We ran RPBE//r²SCAN+rVV10 on the etch step SOCl2(g) → Cl (on 1 Mg) + SOCl (on 2 Mg and 1 O) (SOCl2 breaking its S-Cl bond) on clean MgO(100) surface (1.41 nm² cell) (remark: not checked against measurements) and found that its binding energy of the reactant to the surface (negative if bound) is 0.14 eV and its E(product) − E(separated reactants) is -0.32 eV. We ran ωB97M-V//ωB97X-D3(BJ) on the gas-phase electron-impact dissociative ionization e + MoO2F2 → MoOF2⁺ + O + 2e (remark: not checked against measurements) and found that its thermodynamic energy threshold E_thr at 0 K is 15.68 eV. When Na_Ga in GaN (charge 0, spin 1, about Cs symmetry, nucleus: Na with 4 N at 2.18 to 2.25 Å, part of the defect, 2.25 Å from the atom with the most spin) is calculated with DD-PBE0 on HSE06 geometries, the e²qQ/h for ²³Na is -5.38 MHz and the ∫(ρ↑ − ρ↓) dV over the atom's Voronoi cell is 0.047 electrons. When SiCl4 on clean Co(0001) (coverage 1.19 per nm², reacted: split into SiCl2 (on Co) and 2 × Cl (on Co), 2 Si-Cl bonds opened) is calculated with rev-vdW-DF2 (remark: the same calculation in r2SCAN+rVV10 missed its lab check; other products may be lower), the reactive adsorption energy E_ads vs. gas-phase adsorbate (more negative = stronger binding) is -2.56 eV. We ran DFT-r2SCAN on an O atom (neighbours In at 2.09 Å (which has 4 O), In at 2.13 Å (4 O), In at 2.26 Å (6 O), In at 2.34 Å (6 O); 2.61 Å from the defect) at an O vacancy (charge +2; the missing O was bonded to 3 In and 1 Zn; nearest metals Zn at 2.5 Å, In at 2.6 Å, In at 2.7 Å, In at 2.7 Å and In at 3.0 Å) in amorphous In-Zn-O with In:Zn = 5:1 (remark: such values missed their lab check; a learned potential made the glass) and found that its C_Q (e²qQ/h) of ¹⁷O is -2.15 MHz and its asymmetry parameter η of the electric field gradient tensor is 0.52. When the gas-phase reaction MoO2Br2 + SiH3NHSiH3 → MoO2(N(SiH3)2)Br + HBr (second reactant: a molecular model of an imide bridge; surface modeled: silicon nitride) is calculated with transition-state theory with Eckart tunneling on r²SCAN-D4//ωB97X-D3(BJ) (remark: not checked against measurements), the log10 of the high-pressure-limit rate constant (cm³ molecule⁻¹ s⁻¹) at 100 °C is -24.0, the log10 of the high-pressure-limit rate constant (cm³ molecule⁻¹ s⁻¹) at 200 °C is -22.2, the log10 of the high-pressure-limit rate constant (cm³ molecule⁻¹ s⁻¹) at 300 °C is -21.0 and the log10 of the high-pressure-limit rate constant (cm³ molecule⁻¹ s⁻¹) at 400 °C is -20.1. We ran rev-vdW-DF2//r²SCAN+rVV10 on MoF6 adsorbed on a full inhibitor layer of acetic acid (bound by AcOH → C2H3O2* + ½ H2; 5.6 per nm²) on clean TiN(100) (1.78 nm² cell) (remark: not checked against measurements; its electronic state is in doubt; the adsorbed precursor is ionized, so this holds only at about one per cell) and found that its adsorption energy of the intact molecule, negative when bound is -1.41 eV. We ran ωB97M-V//ωB97X-D3(BJ) on the gas-phase dissociative electron attachment e⁻ + InMe(CF3) → InMe + CF3⁻ (remark: not checked against measurements) and found that its thermodynamic energy threshold E_thr at 0 K is -0.58 eV. When a Zn atom (neighbours O at 1.97, 1.98 and 2.17 Å; H at 1.53 Å; nearest metal Zn at 2.83 Å; 1.53 Å from the defect) at interstitial H (charge -1; as H on metal; nearest metals Zn at 1.5 Å, In at 2.0 Å, In at 3.3 Å, Zn at 3.6 Å and In at 3.7 Å) in amorphous In-Ga-Zn oxide (In:Ga:Zn = 1:1:2) is calculated with LAK on r²SCAN geometries (remark: such values missed their lab check; a learned potential made the glass; usually not the lowest form at this charge; includes a lasting rearrangement of the glass), the QCC C_Q for Zn-67 is -35.4 MHz and the asymmetry parameter η of the electric field gradient tensor is 0.83. When an O atom (neighbours Zn at 1.93 Å (which has 4 O), Zn at 2.02 Å (4 O), Zn at 2.05 Å (4 O), In at 2.26 Å (5 O); 3.93 Å from the defect) at an O vacancy holding one H (charge -1; as H on metal; the missing O was bonded to 3 In and 1 Ga; nearest metals Ga at 1.6 Å, In at 2.2 Å, In at 2.4 Å, In at 2.5 Å and Ga at 3.4 Å) in amorphous In-Ga-Zn oxide (In:Ga:Zn = 2:1:2) is calculated with HSE06 ΔSCF on r²SCAN geometries (remark: not checked against measurements; a learned potential made the glass; the structure isn't a minimum in HSE06; it may ionize in a larger cell; metals trap two of the electrons, and in HSE06 such forms are almost never as stable as charge +1; without the cell's charged background, about 0.2 eV higher per unit of positive charge), the O 1s core-level binding energy shift relative to the O average in the defect-free film is -0.83 eV. When CHC(C)OH adsorbed on the Cu(111) surface is calculated with rev-vdW-DF2, the minimum bond length from adsorbed-species carbon to surface copper is 1.90 angstrom, the max. C-C bond length (adsorbate) is 1.43 angstrom, the intra-adsorbate C–H bond length is 1.10 angstrom, the intra-adsorbate C–O bond length is 1.36 angstrom and the intra-adsorbate O–H bond length is 0.98 angstrom. When N_Al in AlN (charge +3, spin 1/2, about Cs symmetry, nucleus: Al with 4 N at 1.88 to 1.91 Å, 3.37 Å from the atom with the most spin) is calculated with DD-PBE0 on HSE06 geometries, the ²⁷Al CQ is 2.26 MHz and the ∫(ρ↑ − ρ↓) dV over the atom's Voronoi cell is -0.001 electrons. When tetragonal B2BaIr2 (space group I4/mmm, tetragonal) (r2SCAN structure) is calculated with r²SCAN + Boltzmann transport with a constant mean free path (remark: not checked against measurements), the three-axis-averaged transverse orbital Δρ/ρ(0) at Bℓ = 100 T nm (ℓ the mean free path) is 1.4 %, the three-axis-averaged transverse orbital Δρ/ρ(0) at Bℓ = 1000 T nm (ℓ the mean free path) is 48 %, the longitudinal orbital MR (three-axis average, field × mean free path = 100 T nm) is 0.39 % and the longitudinal orbital MR (three-axis average, field × mean free path = 1000 T nm) is 9.9 %. When an O atom (bonded to 4 In; 2.90 Å from the defect) at interstitial H (charge +1; as a hydroxyl; nearest metals In at 2.5 Å, Ga at 2.6 Å, In at 2.7 Å, In at 2.7 Å and In at 2.8 Å) in amorphous In-Ga-Zn oxide (In:Ga:Zn = 3:1:1) is calculated with DFT-r2SCAN (remark: not checked against measurements; a learned potential made the glass; without the cell's charged background, about 0.2 eV higher per unit of positive charge; with the core hole its sign may differ), the O 1s binding energy shift in the initial-state approximation, relative to the O mean in the pristine film is -0.41 eV and the initial-state contribution to the O 1s binding energy shift, referenced to the same atom with no defect present is 0.08 eV. We ran DFT-r2SCAN on an O atom (bonded to 2 Ga and 1 Zn at 1.81 to 1.95 Å) in amorphous multicomponent oxide with In, Ga and Zn cations in a mole ratio of 2:3:1 (defect-free, quenched sample 2) (remark: such values missed their lab check; a learned potential made the glass) and found that its C_Q (e²qQ/h) of ¹⁷O is 4.20 MHz and its asymmetry parameter η of the electric field gradient tensor is 0.45. When a free-standing (-101) film of 6 cation layers cut from monoclinic (P21/c) HfO2 (bare) is calculated with PBEsol on r²SCAN+rVV10 geometries (remark: not checked against measurements), the E_surf (mean of both faces) is 1.44 J m⁻², the energy measured from that of the bulk P21/c monoclinic structure is 520.2 meV per cation and the absolute difference in E_vac between the top and bottom surfaces is 0.00 eV. We ran DFT-PBEsol on antisite disorder in Mo3Al (space group Pm-3n) (long-range order parameter 0.89, where 1 is ordered and 0 random) and found that its smallest nearest-neighbour separation between aluminum atoms is 2.71 angstrom, its shortest Al–Mo distance is 2.46 angstrom and its smallest nearest-neighbour separation between molybdenum atoms is 2.34 angstrom. We ran r²SCAN+rVV10 on the band of the bend of OH bonded to two Zr (the higher in wavenumber of 2 such; 6 modes per cell) on hydroxylated monoclinic ZrO2(-111), with 4.5 bridging OH per nm² (1.3 nm² cell) (remark: such values missed their lab check in r2SCAN+rVV10) and found that its lowest harmonic normal-mode frequency within the band is 764 cm⁻¹, its ν̃_harm of the band's highest-wavenumber component is 784 cm⁻¹, its harmonic vibrational frequency for an electric field normal to the surface is 771 cm⁻¹ and its harmonic vibrational frequency (E ∥ surface) is 776 cm⁻¹. When charge-compensated Ba-doped HfO2, space group Pbcn (No. 60), 3.12% cation-site doping, 1.56% of O sites vacant (clamped to the polar phase's (001) plane at -1% biaxial strain, in its own lowest orientation, one quasi-random Hf31BaO63 cell) is calculated with HSE06 on r²SCAN+rVV10 geometries (remark: not checked against measurements), the calculated band gap Eg (counting any defect levels) is 5.64 eV. When an unsupported nanowire of diameter 1.07 nm with its axis along [110], made of cubic RhSi (space group P2_13, cubic) (46 atoms per repeat, as Rh23Si23) is calculated with RPBE on rescaled r²SCAN geometries, the N(EF) is 0.386 states/(eV atom). We ran PBEsol ΔSCF on r²SCAN+rVV10 geometries on a Ta atom (bonded to 5 F, and to O of the surface) of intact adsorbed TaF5 on a-SiO2 (4.1 OH/nm²) (coverage 0.69 per nm²) (remark: not checked against measurements; one small patch, and a learned potential made the glass; the surface is metastable, as it has a lower form; less sure for a transition metal in a compound) and found that its Ta 4f7/2 BE shift from Ta with 5 bonded F neighbors in TaF5 vapor is -1.48 eV. We ran HSE06 (partly with r²SCAN force constants) + T-matrix and Boltzmann transport on Hf_Si in beta-N4Si3 (neutral, 1e20 defects/cm³, averaged over directions) (remark: the same calculation in r2SCAN missed its lab check; this method makes the pure crystal's conductivity far too high) and found that its defect contribution to the thermal resistivity at 300 K is 13 m K/kW. When an In atom (neighbours O at 2.05, 2.09 and 2.09 Å; H at 1.85 and 2.01 Å; nearest metal In at 3.36 Å; 1.66 Å from the defect) at an O vacancy holding two H (charge 0; as two H on metals; the missing O was bonded to 3 In; nearest metals In at 1.7 Å, In at 2.3 Å, In at 2.3 Å, In at 3.1 Å and In at 3.6 Å) in amorphous In-Ga-Zn oxide (In:Ga:Zn = 10:1:1) is calculated with r²SCAN ΔSCF (remark: not checked against measurements; a learned potential made the glass), the In 3d core-level binding energy shift relative to the In average in the defect-free film is 0.29 eV. We ran DFT (LDA) on polar o-HfO2 with 6.25% of the cations replaced by Mn and 3.12% of the O sites left vacant as compensation (stress-free, one quasi-random Hf30Mn2O62 cell, uniform polarization reversal with the polar and spacer layers swapping roles) (remark: the same calculation in r2SCAN+rVV10 missed its lab check; real films switch at far lower fields) and found that its intrinsic switching field from the maximum slope of the energy path, forward is 13.7 MV/cm and its theoretical intrinsic coercivity from the steepest slope of the polarization-reversal path, backward is 8.7 MV/cm. We ran DFT-HSE06 on V_N in sinoite (N2OSi2) (net spin 1 μB at charge 0 and 0 μB at charge -1) (remark: the same atoms are lower as another defect) and found that its acceptor level (0/-) above Ev is 3.58 eV and its acceptor level (0/-) below Ec is 3.02 eV. When a single Co adatom on one layer of pseudomorphic Mo on Ta(110) is calculated with r²SCAN+rVV10 (remark: the added element's arrangement is assumed), the minimum adatom–Mo distance in the ground-state adsorption geometry is 2.37 angstrom, the vertical distance above the outermost atom of the clean surface, at the minimum-energy site is 1.69 angstrom, the Bader charge at the most stable site is -0.29 e and the adatom spin moment magnitude (Hirshfeld) at the preferred adsorption site is 1.90 Bohr magnetons. We ran LAK on r²SCAN geometries on an In atom (bonded to 6 O; to 5 O without the defect; 3.28 Å from the defect) at interstitial H (charge -1; as a hydroxyl; nearest metals Zn at 2.6 Å, Zn at 2.7 Å, Zn at 2.8 Å, In at 2.9 Å and In at 3.3 Å) in amorphous phase of InGaZnO4 (270 K/ps quench) (remark: such values missed their lab check, which had only other elements; a learned potential made the glass; metals trap two of the electrons, and in HSE06 such forms are almost never as stable as charge +1; includes a lasting rearrangement of the glass) and found that its nuclear quadrupole interaction constant C_Q(¹¹⁵In) is 164 MHz. When the reaction Si-CH3 + H2O → Si-OH + CH4 of one molecule with one Si-CH3 bond in porous methylated silica glass (SiCOH) containing two CH3 groups per three Si (modeled by Si27C18O45H54) (at one 1.84 Å bond picked as typical, with the attacked Si bonded to 3 O and 1 C, and the leaving C to 3 H and 1 Si at angles of 111°, 111° and 112° to the bond, at the transition state) is calculated with r²SCAN+rVV10 (remark: the glass is a bond-switching model), the imaginary-mode wavenumber with the rest of the host held rigid is 1131 cm⁻¹, the Si–C distance (attacked atom to leaving atom) is 2.19 angstrom, the Si–O distance (attacked atom to the molecule's O) is 1.84 angstrom, the O–H distance (O from the molecule, H the transferred atom) is 1.23 angstrom and the separation between the departing carbon and the hydrogen being transferred is 1.35 angstrom. We ran ωB97X-D3(BJ) on gaseous Be(OH) (name: hydroxoberyllium) and found that its r(Be-O) is 1.412 angstrom. When a single gas-phase pair of neutral Be and B atoms (lowest electronic state found, spin-unrestricted) is calculated with scalar-relativistic r²SCAN, the ⟨S^2⟩ at 1.2 Å separation is 3.77, the ⟨S^2⟩ at 1.3 Å separation is 3.77, the ⟨S^2⟩ at 1.4 Å separation is 3.77 and the ⟨S^2⟩ at 1.5 Å separation is 3.77. When the aqueous cleavage of the Si-O bond of SiF2-O in the ring SiF2O(SiH2O)2 (a cluster model of strained SiO2) by water (3 further explicit waters, in pure water, associative path) is calculated with ωB97M-V/SMD//B3LYP-D4 (remark: this method missed its lab check), the Gibbs free energy barrier at 25 °C (largest rise from the reactants or any preceding minimum) is 36.3 kJ mol⁻¹ and the log₁₀(k_TST/s⁻¹) per bond (pure H₂O, 25 °C) is 6.4. We ran ωB97X-D3(BJ) on the gas-phase ligand exchange WF6 + Al(N(CH3)2)3 → W(N(CH3)2)F5 + Al(N(CH3)2)2F and found that its length of the newly formed W–N bond in the first product is 1.91 angstrom, its BO_Mayer(W–N) of the new bond in product 1 is 1.33, its first product's Hirshfeld charge on tungsten is 0.89 e, its length of the newly formed Al–F bond in the second product is 1.66 angstrom, its Mayer bond order (MBO) of the newly formed Al–F bond in the second product is 1.05 and its Hirshfeld charge on Al in the second product is 0.64 e.